Relaxed structures from a DFT study of interstitial C near the interface of nitrided SiO2 on the polar faces of 4H-SiC

They can include metastable forms and reference structures, such as a clean host or a free molecule. Learned potentials proposed many of the starting structures, and made any amorphous part.

A periodic cell (C84H3N13O62Si122, charge -1, net moment 1 μB), relaxed in r2SCAN:
284
Lattice="11.0972 0 0 -0.4268 11.089 0 -0.4669 -0.38 26.8402" pbc="T T T"
Si 5.758 4.53 0.545
C 8.002 0.658 0.558
C 1.991 1.987 0.692
N 4.071 4.054 0.665
C 3.305 7.29 0.728
C 0.215 7.934 0.714
C 10.139 2.928 0.806
N 5.007 1.331 0.919
N 7.122 3.468 0.884
C 1.295 5.052 0.893
N 8.421 8.81 0.914
N 5.405 9.614 0.897
N 10.551 10.955 0.919
N 9.271 5.814 1.017
N 2.453 10.232 0.959
Si 9.739 1.125 1.321
Si 3.716 2.499 1.303
C 6.39 6.779 1.276
Si 10.07 9.29 1.328
Si 7.117 9.996 1.277
Si 1.572 0.297 1.378
Si 6.69 1.836 1.358
Si 0.79 3.333 1.415
Si 8.763 4.123 1.42
Si 3.142 5.49 1.435
Si 5.013 7.931 1.38
Si 2.009 8.532 1.355
Si 4.14 10.753 1.385
Si -0.109 6.222 1.481
Si 8.132 7.123 1.47
C 5.66 5.672 1.912
C 9.695 1.144 3.226
C 6.719 1.871 3.24
C 3.723 2.622 3.215
C 10.152 9.26 3.243
C 7.143 10.047 3.206
C 1.593 0.393 3.267
C 0.764 3.34 3.291
C 8.841 4.099 3.291
C 5.921 4.968 3.296
C 2.923 5.56 3.305
C -0.09 6.297 3.334
C 4.964 7.885 3.308
C 2.002 8.512 3.257
C 4.138 10.767 3.276
C 8.059 7.1 3.356
Si 5.451 3.179 3.808
Si 6.279 0.162 3.887
Si 3.303 0.91 3.89
Si 0.314 1.62 3.886
Si 8.415 2.37 3.885
Si 2.474 3.851 3.901
Si 10.566 4.57 3.913
Si 7.607 5.371 3.94
Si 4.601 6.132 3.888
Si 1.627 6.786 3.904
Si 9.741 7.562 3.948
Si 6.711 8.324 3.888
Si 3.701 9.062 3.925
Si 0.741 9.756 3.893
Si 8.851 10.5 3.86
C 5.449 3.149 5.739
C 6.285 0.167 5.793
C 3.304 0.914 5.792
C 0.312 1.63 5.785
C 8.425 2.376 5.784
C 2.461 3.86 5.796
C 10.562 4.589 5.803
C 7.585 5.353 5.824
C 4.586 6.108 5.813
C 1.607 6.813 5.807
C 9.723 7.565 5.831
C 6.712 8.31 5.802
C 3.708 9.05 5.823
C 0.742 9.765 5.794
C 8.849 10.502 5.771
Si 1.597 0.401 6.4
Si 9.701 1.135 6.394
Si 6.712 1.901 6.393
Si 3.75 2.641 6.391
Si 0.752 3.359 6.404
Si 8.849 4.108 6.409
Si 5.862 4.869 6.406
Si 2.897 5.591 6.415
Si -0.104 6.323 6.418
Si 8.002 7.079 6.429
Si 5.001 7.816 6.428
Si 2.016 8.537 6.438
Si 10.136 9.287 6.427
Si 7.139 10.026 6.415
Si 4.148 10.768 6.425
C 1.597 0.393 8.287
C 9.701 1.131 8.28
C 6.714 1.895 8.299
C 3.751 2.634 8.285
C 0.749 3.362 8.294
C 8.842 4.112 8.288
C 5.861 4.849 8.31
C 2.887 5.586 8.305
C -0.118 6.329 8.301
C 7.996 7.071 8.328
C 5.003 7.808 8.328
C 2.012 8.534 8.34
C 10.131 9.288 8.324
C 7.137 10.024 8.314
C 4.15 10.76 8.326
Si -0.106 -0.077 8.938
Si 7.994 0.66 8.93
Si 5.009 1.398 8.937
Si 2.05 2.108 8.883
Si 10.106 2.863 8.871
Si 7.141 3.621 8.932
Si 4.158 4.355 8.944
Si 1.177 5.118 8.897
Si 9.28 5.828 8.937
Si 6.283 6.573 8.946
Si 8.422 8.799 8.947
Si 3.299 7.303 8.962
Si 0.301 8.044 8.96
Si 5.43 9.523 8.952
Si 2.439 10.261 8.957
C 10.096 2.859 10.726
C -0.102 -0.073 10.849
C 7.996 0.659 10.836
C 5.002 1.392 10.839
C 2.055 2.094 10.752
C 7.147 3.621 10.835
C 1.173 5.128 10.764
C 9.28 5.823 10.846
C 6.283 6.568 10.849
C 8.423 8.803 10.845
C 4.156 4.352 10.861
C 3.287 7.293 10.875
C 0.286 8.039 10.874
C 5.422 9.508 10.856
C 2.43 10.252 10.874
Si 0.741 3.357 11.159
Si 9.716 1.168 11.443
Si 6.709 1.897 11.443
Si 8.873 4.086 11.445
Si 7.997 7.07 11.444
Si 1.596 0.418 11.502
Si 3.713 2.625 11.461
Si 5.873 4.845 11.481
Si 2.853 5.563 11.494
Si -0.114 6.297 11.496
Si 4.994 7.774 11.499
Si 1.991 8.518 11.494
Si 10.125 9.303 11.484
Si 7.128 10.023 11.458
Si 4.148 10.749 11.462
C 0.739 3.347 12.887
C 9.73 1.191 13.349
C 6.691 1.902 13.316
C 8.002 7.077 13.312
C 7.118 10.028 13.347
C 3.693 2.631 13.374
C 8.905 4.069 13.374
C 5.908 4.849 13.401
C 2.83 5.522 13.437
C 4.973 7.742 13.428
C 1.972 8.506 13.384
C 10.117 9.332 13.399
C 4.141 10.73 13.354
C 1.594 0.435 13.498
C -0.125 6.272 13.456
Si 6.261 0.175 13.941
Si 0.364 1.858 13.909
Si 8.41 2.376 13.941
Si 2.219 3.755 13.898
Si -0.369 4.402 13.913
Si 7.662 5.35 13.933
Si 3.688 9.003 13.938
Si 3.335 0.905 13.998
Si 5.428 3.143 13.99
Si 9.678 7.602 13.969
Si 6.704 8.284 13.98
Si 8.81 10.573 13.955
Si 4.555 5.98 14.063
Si 1.57 6.751 14.087
Si 0.722 9.764 14.079
C 0.743 3.32 15.209
H 6.717 8.282 15.462
O 3.63 0.976 15.623
O 8.385 2.201 15.585
O 7.934 5.477 15.553
O 3.489 8.961 15.565
O 8.558 10.752 15.595
N 6.303 0.412 15.686
O 4.547 5.684 15.706
N 9.495 7.8 15.684
N 5.379 3.105 15.753
N 0.737 9.447 15.833
N 1.629 6.812 15.869
Si 7.918 0.76 16.205
Si 5.054 1.46 16.275
H 0.729 3.295 16.298
Si 2.135 8.453 16.302
Si 8.969 6.346 16.445
Si 5.003 4.491 16.733
O 10.341 5.466 16.705
Si -0.625 8.797 16.709
Si 0.601 6.272 17.176
O 6.106 5.166 17.726
O 0.022 7.699 17.731
O 7.893 0.856 17.787
O 3.901 3.909 17.819
O 8.197 6.785 17.77
O 2.598 8.424 17.829
O 9.759 9.708 17.842
O 4.877 1.477 17.884
Si 6.849 6.347 18.538
O 1.141 5.664 18.602
Si 3.977 2.554 18.721
O 5.918 7.664 18.712
O 0.244 0.671 18.869
O 2.488 1.986 18.973
Si 9.987 10.474 19.243
Si 7.59 0.367 19.29
O 5.998 10.321 19.339
Si 2.443 8.856 19.363
O 2.045 10.423 19.358
Si 1.697 0.739 19.59
O 8.968 -0.267 19.804
Si 5.504 8.823 19.772
O 7.399 5.803 19.95
Si 0.634 6.387 20.009
O 3.912 8.774 20.024
O 10.094 6.175 20.079
O 1.385 7.849 20.075
O 7.373 1.709 20.155
O 4.676 2.719 20.15
O -0.4 9.803 20.574
Si 8.768 5.497 20.762
O 8.832 3.868 20.91
O 1.417 0.839 21.195
O 6.198 8.422 21.168
Si 7.839 2.669 21.387
O 1.13 5.695 21.38
Si 5.049 2.463 21.695
Si 0.202 10.648 21.852
O 6.435 3.281 21.959
O 5.429 0.941 22.137
O 8.587 6.135 22.223
O 7.607 10.355 22.185
O 8.601 1.786 22.513
O 3.724 2.82 22.532
Si 6.608 9.145 22.541
O 10.517 0.031 22.789
O 1.256 9.85 22.791
Si 8.955 0.286 23.027
Si 1.211 5.719 22.991
O 5.324 9.733 23.318
O 1.572 4.192 23.364
Si 7.711 6.534 23.506
O 2.352 6.749 23.488
O 7.331 8.089 23.479
Si 5.278 0.164 23.558
O 6.393 5.607 23.584
Si 2.943 3.467 23.784
O -0.144 6.138 23.757
O 3.716 0.155 23.884
Si 2.052 10.257 24.161
O 3.962 4.601 24.258
O 8.604 -0.036 24.587
Si 5.193 5.539 24.653
O 6.136 0.84 24.775
O 8.575 6.403 24.847
O 4.636 7.069 24.77
Si 3.041 7.387 24.804
O 2.669 8.946 24.847
O 2.519 2.412 24.924
O 1.498 -0.008 25.14
Si 10.1 6.005 25.136
O -0.119 2.019 25.198
O 8.265 2.329 25.342
Si 7.594 0.832 25.537
O 10.032 4.406 25.457
Si 1.366 1.531 25.663
Si 9.731 2.857 25.83
O 5.735 4.855 25.992
O -0.333 7.132 26.135
O 2.513 6.677 26.157
H 0.87 4.688 26.642

A periodic cell (C84H3N13O62Si122, charge -2), relaxed in r2SCAN:
284
Lattice="11.0972 0 0 -0.4268 11.089 0 -0.4669 -0.38 26.8402" pbc="T T T"
C 7.97 0.741 0.564
C 2.007 2.073 0.709
C 6.311 6.563 0.743
C 3.22 7.289 0.672
C 0.186 7.97 0.684
C 10.107 2.952 0.809
N 4.982 1.441 0.934
C 1.187 5.074 0.875
N 8.344 8.841 0.887
N 10.524 10.999 0.911
N 7.073 3.654 0.958
N 4.156 4.321 0.96
N 9.229 5.855 0.996
Si 4.999 7.93 1.029
N 5.39 9.718 0.967
N 2.432 10.282 0.966
Si 9.71 1.161 1.321
Si 6.658 1.955 1.346
Si 1.978 8.569 1.319
Si 10.015 9.31 1.283
Si 7.075 10.064 1.283
Si 1.56 0.346 1.374
Si 3.734 2.639 1.354
Si 0.744 3.352 1.419
Si 8.753 4.173 1.417
Si 5.81 4.862 1.381
Si 2.919 5.557 1.418
Si 7.99 7.113 1.352
Si 4.12 10.825 1.395
Si -0.185 6.276 1.46
C 9.665 1.162 3.228
C 6.691 1.896 3.244
C 4.962 7.835 3.17
C 1.973 8.53 3.23
C 10.108 9.268 3.211
C 7.12 10.069 3.21
C 1.556 0.411 3.266
C 3.688 2.632 3.263
C 0.728 3.361 3.295
C 8.813 4.119 3.294
C 5.837 4.87 3.28
C 2.862 5.599 3.295
C -0.14 6.317 3.318
C 7.962 7.09 3.264
C 4.108 10.79 3.281
Si 6.656 8.323 3.823
Si 3.705 9.034 3.845
Si 8.822 10.512 3.849
Si 6.256 0.176 3.877
Si 3.264 0.913 3.901
Si 0.28 1.636 3.885
Si 8.387 2.387 3.882
Si 5.409 3.139 3.882
Si 2.437 3.87 3.905
Si 10.528 4.592 3.911
Si 7.533 5.369 3.897
Si 4.574 6.132 3.861
Si 1.575 6.82 3.896
Si 9.662 7.565 3.891
Si 0.706 9.763 3.867
C 6.262 0.168 5.787
C 3.271 0.908 5.8
C 0.285 1.637 5.785
C 8.397 2.379 5.785
C 5.415 3.123 5.785
C 2.432 3.864 5.8
C 10.534 4.597 5.801
C 7.543 5.353 5.795
C 4.566 6.093 5.781
C 1.573 6.82 5.798
C 9.676 7.566 5.792
C 6.682 8.309 5.764
C 3.693 9.037 5.777
C 0.713 9.765 5.777
C 8.827 10.507 5.764
Si 1.566 0.398 6.394
Si 9.675 1.137 6.388
Si 6.689 1.889 6.406
Si 3.714 2.632 6.405
Si 0.722 3.365 6.401
Si 8.816 4.115 6.395
Si 5.836 4.856 6.401
Si 2.867 5.595 6.399
Si -0.141 6.334 6.4
Si 7.963 7.079 6.4
Si 4.981 7.813 6.397
Si 1.997 8.542 6.412
Si 10.106 9.282 6.404
Si 7.114 10.021 6.392
Si 4.125 10.757 6.403
C 1.571 0.389 8.284
C 9.678 1.13 8.277
C 6.695 1.889 8.307
C 3.721 2.631 8.294
C 0.724 3.362 8.293
C 8.816 4.114 8.279
C 5.836 4.848 8.307
C 2.867 5.589 8.293
C -0.144 6.332 8.289
C 7.97 7.069 8.31
C 4.982 7.802 8.307
C 1.993 8.535 8.323
C 10.108 9.284 8.31
C 7.116 10.018 8.301
C 4.128 10.753 8.313
Si -0.13 -0.082 8.93
Si 7.974 0.652 8.926
Si 4.986 1.391 8.931
Si 2.023 2.104 8.883
Si 10.081 2.863 8.863
Si 7.119 3.619 8.927
Si 4.134 4.355 8.941
Si 1.154 5.12 8.886
Si 9.256 5.83 8.926
Si 6.261 6.572 8.936
Si 3.279 7.304 8.948
Si 0.281 8.045 8.946
Si 8.401 8.795 8.934
Si 5.409 9.518 8.937
Si 2.419 10.258 8.948
C 10.078 2.857 10.72
C -0.119 -0.078 10.844
C 7.979 0.653 10.832
C 4.984 1.387 10.835
C 2.035 2.089 10.752
C 7.129 3.618 10.832
C 1.157 5.127 10.757
C 9.264 5.821 10.839
C 6.268 6.566 10.843
C 8.407 8.798 10.837
C 5.406 9.504 10.847
C 4.139 4.351 10.86
C 3.272 7.291 10.867
C 0.272 8.037 10.865
C 2.414 10.249 10.869
Si 0.724 3.355 11.153
Si 9.7 1.163 11.436
Si 6.693 1.892 11.438
Si 8.857 4.083 11.439
Si 7.983 7.067 11.441
Si 1.58 0.413 11.498
Si 3.696 2.621 11.458
Si 5.858 4.843 11.479
Si 2.838 5.562 11.491
Si -0.128 6.296 11.491
Si 4.979 7.771 11.493
Si 1.977 8.514 11.49
Si 10.111 9.298 11.478
Si 7.113 10.017 11.451
Si 4.133 10.744 11.457
C 0.729 3.344 12.881
C 9.72 1.185 13.341
C 6.68 1.897 13.312
C 7.996 7.074 13.313
C 7.109 10.022 13.342
C 3.684 2.626 13.372
C 8.896 4.062 13.366
C 5.903 4.846 13.402
C 2.822 5.518 13.439
C 4.965 7.736 13.424
C 1.963 8.499 13.382
C 10.111 9.325 13.396
C 4.133 10.725 13.351
C 1.585 0.43 13.497
C -0.132 6.268 13.456
Si 6.254 0.17 13.941
Si 0.354 1.852 13.903
Si 8.401 2.369 13.935
Si 2.209 3.75 13.895
Si -0.379 4.397 13.908
Si 7.663 5.346 13.936
Si 3.68 8.998 13.934
Si 8.804 10.565 13.947
Si 3.329 0.9 13.998
Si 5.42 3.139 13.989
Si 9.674 7.599 13.975
Si 6.695 8.279 13.977
Si 4.551 5.974 14.066
Si 1.563 6.745 14.099
Si 0.716 9.757 14.083
C 0.731 3.312 15.203
H 6.709 8.277 15.459
O 3.632 0.973 15.622
O 8.384 2.188 15.578
O 7.972 5.464 15.551
O 3.489 8.958 15.561
O 8.561 10.737 15.586
N 6.304 0.406 15.688
O 4.559 5.68 15.71
N 9.513 7.791 15.693
N 5.38 3.101 15.75
N 0.741 9.442 15.835
N 1.637 6.806 15.882
Si 7.925 0.745 16.203
Si 5.055 1.458 16.279
H 0.717 3.286 16.292
Si 2.139 8.449 16.308
Si 9.004 6.33 16.454
Si 5.016 4.486 16.74
O 10.375 5.457 16.733
Si -0.611 8.791 16.729
Si 0.631 6.266 17.221
O 6.136 5.142 17.726
O 0.04 7.695 17.747
O 7.937 0.825 17.783
O 3.907 3.907 17.817
O 8.228 6.77 17.771
O 2.606 8.426 17.832
O 4.884 1.481 17.886
O 9.797 9.708 17.872
O 1.198 5.664 18.639
Si 6.897 6.308 18.555
Si 3.988 2.558 18.735
O 5.959 7.623 18.713
O 0.267 0.66 18.922
O 2.505 1.974 18.992
Si 7.632 0.346 19.292
O 6.035 10.304 19.315
Si 10.024 10.452 19.295
Si 2.475 8.847 19.376
O 2.074 10.414 19.373
Si 1.728 0.726 19.631
Si 5.548 8.801 19.756
O 8.565 10.783 19.834
O 7.49 5.737 19.935
O 3.957 8.764 19.999
O 7.439 1.706 20.129
Si 0.736 6.345 20.099
O 1.431 7.838 20.096
O 4.691 2.748 20.152
O 10.198 6.114 20.154
O -0.354 9.796 20.627
Si 8.837 5.476 20.815
O 8.912 3.845 20.987
O 6.253 8.402 21.134
O 1.471 0.818 21.237
Si 7.891 2.64 21.394
O 1.296 5.697 21.468
Si 5.088 2.516 21.701
O 6.497 3.293 21.909
Si 0.263 10.63 21.919
O 5.456 0.983 22.105
O 8.608 6.207 22.216
O 7.703 10.205 22.267
O 8.591 1.696 22.511
O 3.811 2.95 22.565
Si 6.59 9.071 22.554
O 10.562 0.026 22.831
O 1.308 9.853 22.871
Si 8.989 0.219 23.063
Si 1.389 5.896 23.1
O 5.301 9.756 23.229
Si 5.284 0.185 23.514
O 7.108 7.938 23.522
Si 7.739 6.466 23.556
O 2.092 7.214 23.627
O 2.106 4.566 23.654
O 6.656 5.287 23.687
O -0.105 5.942 23.724
O 3.724 0.235 23.83
O 4.359 6.569 23.894
Si 3.256 3.51 23.988
Si 2.155 10.249 24.226
O 8.637 -0.044 24.634
Si 5.346 5.507 24.641
O 6.158 0.814 24.743
O 4.574 4.06 24.725
O 8.706 6.548 24.82
Si 3.281 7.429 24.835
O 2.534 2.43 24.947
O 2.951 9.057 24.945
Si 10.17 6 25.106
O 1.573 0.001 25.194
O -0.109 2.027 25.218
O 8.255 2.337 25.338
Si 7.591 0.84 25.53
O 9.976 4.415 25.482
Si 1.392 1.551 25.669
Si 9.721 2.862 25.828
C 5.686 6.407 26.118
O 2.483 6.664 26.098
O -0.276 7.119 26.125
O 4.767 7.585 26.053
H 0.787 4.702 26.627

A periodic cell (C84H3N13O62Si122, charge -3, net moment 1 μB), relaxed in r2SCAN:
284
Lattice="11.0972 0 0 -0.4268 11.089 0 -0.4669 -0.38 26.8402" pbc="T T T"
Si 6.041 4.524 0.406
C 8.046 0.623 0.571
C 2.067 2.036 0.715
C 6.691 6.208 0.733
C 3.239 7.313 0.677
C 0.205 7.924 0.702
C 10.186 2.896 0.828
N 5.05 1.385 0.941
N 7.25 3.397 0.943
N 4.269 4.239 0.876
C 1.292 5.032 0.865
N 8.391 8.728 0.937
N 5.418 9.697 0.872
N 10.576 10.934 0.921
N 2.474 10.251 0.955
N 9.349 5.759 1.061
Si 4.974 8 1.102
Si 9.772 1.099 1.331
Si 1.992 8.549 1.339
Si 10.059 9.252 1.329
Si 7.14 9.981 1.276
Si 1.607 0.313 1.375
Si 6.747 1.81 1.396
Si 3.817 2.607 1.355
Si 0.821 3.313 1.431
Si 3.06 5.494 1.385
Si 4.156 10.806 1.388
Si 8.827 4.071 1.47
Si -0.079 6.21 1.489
Si 8.14 6.994 1.491
C 5.051 7.778 3.103
C 9.726 1.111 3.236
C 2.027 8.491 3.236
C 10.169 9.222 3.239
C 7.168 10.011 3.204
C 1.616 0.372 3.266
C 6.755 1.824 3.273
C 3.758 2.593 3.254
C 0.795 3.322 3.302
C 8.877 4.057 3.328
C 2.95 5.551 3.266
C -0.056 6.27 3.34
C 8.059 7.034 3.34
C 4.169 10.738 3.27
C 5.927 4.819 3.363
Si 4.683 6.033 3.832
Si 6.74 8.269 3.838
Si 3.765 8.989 3.834
Si 6.311 0.123 3.896
Si 3.327 0.879 3.899
Si 0.341 1.596 3.895
Si 8.445 2.332 3.909
Si 5.487 3.134 3.865
Si 2.512 3.83 3.903
Si 10.591 4.543 3.933
Si 7.567 5.295 3.924
Si 1.66 6.765 3.899
Si 9.749 7.518 3.938
Si 0.765 9.731 3.887
Si 8.875 10.467 3.863
C 6.312 0.12 5.796
C 3.323 0.868 5.797
C 0.337 1.598 5.79
C 8.45 2.336 5.804
C 5.467 3.07 5.792
C 2.491 3.829 5.797
C 10.592 4.556 5.815
C 7.618 5.312 5.827
C 4.613 6.069 5.776
C 1.633 6.778 5.798
C 9.741 7.528 5.821
C 6.731 8.264 5.765
C 3.752 8.992 5.76
C 0.766 9.73 5.786
C 8.873 10.466 5.771
Si 1.618 0.364 6.407
Si 9.725 1.099 6.406
Si 6.735 1.85 6.418
Si 3.772 2.595 6.412
Si 0.78 3.328 6.409
Si 8.873 4.075 6.419
Si 5.889 4.817 6.385
Si 2.928 5.559 6.407
Si -0.08 6.29 6.418
Si 8.02 7.032 6.419
Si 5.03 7.767 6.405
Si 2.051 8.5 6.412
Si 10.158 9.249 6.424
Si 7.161 9.977 6.405
Si 4.174 10.717 6.407
C 1.615 0.359 8.292
C 9.722 1.096 8.289
C 6.736 1.853 8.314
C 3.76 2.596 8.299
C 0.769 3.328 8.295
C 8.864 4.077 8.296
C 5.878 4.814 8.303
C 2.909 5.553 8.3
C -0.097 6.297 8.301
C 8.013 7.04 8.322
C 5.024 7.772 8.309
C 2.038 8.502 8.317
C 10.152 9.254 8.32
C 7.158 9.983 8.304
C 4.168 10.717 8.313
Si 8.013 0.619 8.938
Si 5.025 1.359 8.942
Si 2.062 2.077 8.901
Si 10.128 2.831 8.884
Si 7.158 3.588 8.935
Si 4.177 4.321 8.949
Si 1.197 5.082 8.905
Si 9.298 5.796 8.94
Si 6.3 6.537 8.94
Si 8.441 8.765 8.946
Si 5.449 9.487 8.948
Si -0.086 -0.111 8.95
Si 3.32 7.273 8.955
Si 0.325 8.014 8.956
Si 2.459 10.224 8.957
C 10.114 2.833 10.737
C 8.008 0.624 10.834
C 5.015 1.36 10.839
C 2.061 2.07 10.765
C 7.159 3.594 10.836
C 1.186 5.095 10.774
C 9.294 5.796 10.846
C 6.295 6.541 10.845
C 8.436 8.776 10.844
C -0.085 -0.097 10.857
C 4.168 4.323 10.865
C 3.302 7.266 10.864
C 0.302 8.015 10.867
C 5.435 9.481 10.854
C 2.444 10.218 10.867
Si 0.753 3.327 11.199
Si 6.723 1.867 11.446
Si 8.011 7.043 11.442
Si 1.624 0.397 11.523
Si 9.724 1.146 11.454
Si 3.719 2.59 11.478
Si 8.888 4.055 11.456
Si 5.883 4.816 11.48
Si 2.862 5.538 11.502
Si -0.096 6.271 11.503
Si 5.003 7.749 11.495
Si 2.006 8.489 11.496
Si 10.142 9.279 11.485
Si 7.139 9.997 11.46
Si 4.154 10.722 11.471
C 0.746 3.307 12.93
C 9.726 1.17 13.344
C 6.692 1.879 13.32
C 8.009 7.054 13.311
C 3.701 2.607 13.385
C 8.912 4.049 13.382
C 5.913 4.826 13.401
C 2.836 5.505 13.434
C 4.981 7.717 13.424
C 1.976 8.482 13.39
C 10.125 9.312 13.401
C 7.126 10.005 13.353
C 4.152 10.699 13.367
C 1.614 0.412 13.498
C -0.118 6.25 13.456
Si 8.415 2.353 13.926
Si 2.234 3.735 13.94
Si -0.361 4.378 13.937
Si 7.666 5.327 13.933
Si 3.694 8.975 13.942
Si 6.263 0.153 13.95
Si 3.346 0.882 13.996
Si 0.363 1.806 13.983
Si 5.428 3.121 13.995
Si 9.688 7.581 13.961
Si 6.71 8.261 13.975
Si 8.82 10.559 13.961
Si 4.559 5.96 14.056
Si 1.574 6.725 14.087
Si 0.727 9.754 14.083
C 0.757 3.31 15.251
H 6.718 8.254 15.458
O 3.638 0.96 15.637
O 8.384 2.189 15.576
O 7.912 5.471 15.559
O 3.49 8.916 15.573
O 8.543 10.734 15.602
N 6.298 0.404 15.7
O 4.558 5.687 15.706
N 9.493 7.788 15.679
N 5.383 3.102 15.765
N 0.74 9.428 15.84
N 1.61 6.785 15.886
Si 7.916 0.756 16.201
Si 5.053 1.461 16.293
H 0.746 3.298 16.342
Si 2.127 8.423 16.307
Si 8.944 6.346 16.445
Si 5.003 4.494 16.733
O 10.303 5.461 16.735
Si -0.634 8.793 16.703
Si 0.567 6.263 17.19
O 6.096 5.182 17.731
O 0.001 7.7 17.739
O 7.883 0.874 17.785
O 3.905 3.93 17.835
O 8.17 6.809 17.762
O 2.579 8.407 17.841
O 9.736 9.702 17.834
O 4.895 1.512 17.914
Si 6.826 6.374 18.538
O 1.058 5.665 18.64
Si 3.974 2.581 18.747
O 5.893 7.695 18.703
O 0.23 0.68 18.812
O 2.481 1.988 18.916
Si 9.967 10.496 19.217
Si 7.572 0.4 19.289
O 2.018 10.429 19.346
O 5.981 10.35 19.349
Si 2.415 8.858 19.369
Si 1.679 0.757 19.54
O 8.958 -0.228 19.792
Si 5.484 8.847 19.775
O 7.356 5.84 19.955
Si 0.561 6.414 20.036
O 3.89 8.799 20.024
O 7.355 1.751 20.143
O 1.356 7.859 20.093
O 4.57 2.77 20.225
O 10.01 6.287 20.169
O -0.414 9.85 20.557
Si 8.692 5.551 20.827
O 8.845 3.915 20.889
O 1.384 0.906 21.138
O 6.183 8.443 21.163
Si 7.832 2.729 21.363
O 1.044 5.666 21.373
Si 5.04 2.643 21.773
Si 0.174 10.726 21.82
O 6.46 3.424 21.893
O 5.405 1.123 22.221
O 7.582 10.384 22.16
O 8.381 6.092 22.302
O 8.546 1.828 22.508
Si 6.568 9.183 22.54
O 10.483 0.113 22.744
O 3.849 3.146 22.711
O 1.234 9.962 22.765
Si 8.916 0.324 23.004
Si 1.085 5.733 22.99
O 5.275 9.835 23.237
O 1.507 4.226 23.386
O 2.077 6.904 23.451
O 7.286 8.15 23.5
Si 5.255 0.251 23.583
Si 7.557 6.564 23.617
O -0.315 6.086 23.713
O 3.69 0.234 23.896
Si 2.931 3.686 23.933
O 6.251 5.702 23.856
Si 2.012 10.345 24.152
O 3.627 4.965 24.544
O 4.482 7.251 24.488
O 8.595 -0.031 24.562
Si 2.928 7.462 24.714
O 6.133 0.82 24.834
O 8.505 6.484 24.917
O 2.532 9.024 24.854
O 2.553 2.522 24.992
Si 5.054 5.676 25.025
O 1.473 0.095 25.131
Si 10.013 6.019 25.14
O -0.083 2.106 25.218
O 8.289 2.304 25.366
O 9.953 4.428 25.493
Si 7.604 0.819 25.555
O 5.598 4.143 25.639
Si 1.401 1.62 25.686
Si 9.731 2.869 25.858
O 2.425 6.78 26.121
O -0.352 7.116 26.129
H 0.832 4.666 26.614
C 5.348 6.514 26.771
